First-principles data

[Hf(OH)4(H2O)2](aq) + C6H6O(aq) = [Hf(C6H5O)(OH)3(H2O)2](aq) + H2O, ligand, in any protonation state: phenolate by ωB97M-V/SMD//B3LYP-D4 with 12 explicit outer waters (remark: not checked against measurements, and ωB97M-V/SMD's mean absolute error on binding constants is 2.5 log units) -> log Keq at 25 °C 2.2, ΔG° of reaction at 25 °C -12.4 kJ mol⁻¹
Si dangling bond (backed by three C) with N in place of the Si near the interface of nitrided SiO2 on the polar faces of 4H-SiC, interface 1, nitrided SiO2 against the Si face ((0001)) of 4H-SiC, 0.7 Å into the 4H-SiC by hybrid DFT (HSE06) (remark: one site in one model) -> total spin magnetisation in charge state +1 1 μB, nearest-neighbor distance of the N atom, to C, charge state +1 1.525 angstrom, IAO partial charge on N (charge state +1) 0.00 e, Hirshfeld spin moment of the N atom carrying the most spin, charge state +1 0.45 μB
Ge(110) with a single hydrogen atom chemisorbed on each first-layer germanium atom, etch step (*Ge)(*GeH)2GeBr + HBr(g) → (*GeH)2GeBr2 + *GeH (HBr breaking the Ge-Ge back bond), simulation cell of 1.36 nm² by r²SCAN+rVV10 (remark: its k-points omit Γ, so the gap may be too wide) -> calculated HOMO–LUMO gap of the thin slab before the step, including surface states 2.11 eV, calculated band gap of the thin slab at the transition state, including surface states 1.12 eV, calculated electronic gap of the thin slab model with surface-bound products, counting surface states 1.99 eV
monoclinic hafnium dioxide, Ta_Hf-La_Hf associate, lowest-energy configuration for each charge state by DD-r²SCAN (remark: not checked against measurements) -> defect relaxation volume in charge state -1 at EF = E_VBM 12.7 Å³, Ω_rel for q = -1 with EF at the conduction-band minimum 11.5 Å³
Ir(100): Ir(C2H4)(acac)* -> Ir(C2H4)* + acac*, acac: acetylacetonate by RPBE//rev-vdW-DF2 (remark: the saddle is mainly another motion than the bond's breaking) -> transition-state energy relative to the adsorbed reactant 0.20 eV
clean (100) surface of copper, intact adsorbed OH, coverage 0.99 × 10¹⁴ cm⁻² by r²SCAN on r²SCAN+rVV10 geometries -> WF after adsorption 4.21 eV
amorphous Al2O3 between Mo(110) electrodes with 6.2 more O per nm², Mo atom (bonded to 1 H at 1.85 Å and 10 Mo at 2.62 to 3.16 Å; bonded to the added H; 2.0 Å into the electrode from the electrode's outer plane) at interstitial H (3.3 Å into the electrode from the electrode's outer plane) in a stack by LAK ΔSCF on r²SCAN geometries (remark: atoms' shifts narrowly missed their lab check; one small model of the interface; the stack has a lower, rebuilt form) -> ΔEB(Mo 3d) relative to the same atom in the defect-free system -0.04 eV
the gas-phase protolysis SiH2(N(CH3)2)(OH) + H2O → SiH(N(CH3)2)(OH)2 + H2 by transition-state theory with Eckart tunneling on ωB97M-V//ωB97X-D3(BJ) (remark: this method missed its lab check on rates) -> base-10 logarithm of the high-pressure-limit probability of reaction per collision at 100 °C -21.3, base-10 logarithm of the high-pressure-limit probability of reaction per collision at 200 °C -18.0, base-10 logarithm of the high-pressure-limit probability of reaction per collision at 300 °C -15.8, base-10 logarithm of the high-pressure-limit probability of reaction per collision at 400 °C -14.2
F-43m SiGe host with magnesium incorporated at 3.12% of the silicon lattice positions (7.3×10²⁰ cm⁻³), ordered alloy phase, periodic dopants in the neutral charge state, undoped r2SCAN lattice vectors, spin-orbit effects omitted by DFT (r2SCAN) (remark: not checked against measurements) -> Fermi energy below the valence band edge for jellium doping of the pure host to the same hole density 0.447 eV
α-cristobalite SiO2(101) surface with 4.9 single silanol groups/nm², reaction O-H* + ScCp3 → O-Sc(C5H5)2* + CpH (first ligand exchange), in-plane supercell area of 1.63 nm² by transition-state theory on HSE06-D3(BJ)//r²SCAN+rVV10 (remark: r2SCAN+rVV10 missed its lab check on barriers) -> log10(k/s⁻¹) from the adsorbed state at 100 °C 9.1, log10(k/s⁻¹) from the adsorbed state at 200 °C 9.9, log10(k/s⁻¹) from the adsorbed state at 300 °C 10.4, log10(k/s⁻¹) from the adsorbed state at 400 °C 10.7
amorphous In-Ga-Zn oxide (In:Ga:Zn = 1:4:1), Ga atom (bonded to 5 O; 3.24 Å from the defect) at an O vacancy holding one H (charge +1; as H on metal; the missing O was bonded to 1 In, 1 Ga and 1 Zn; nearest metals Ga at 1.9 Å, In at 2.1 Å, Zn at 2.2 Å, Ga at 3.5 Å and Zn at 3.6 Å) by LAK on r²SCAN geometries (remark: such values missed their lab check; a learned potential made the glass) -> C_Q (e²qQ/h) of ⁷¹Ga -10.9 MHz
2H-tungsten diselenide (P63/mmc, no. 194), Vac_Se-N_Se associate, 2H polytype, at the measured lattice, charge -1, C1 symmetry, local vibrational mode: the 3rd highest of 4 by DFT (r2SCAN) (remark: the ground state's spin is unsure) -> harmonic frequency ω 539 cm⁻¹, harmonic vibrational frequency with the defect's ¹⁴N replaced by ¹⁵N 522 cm⁻¹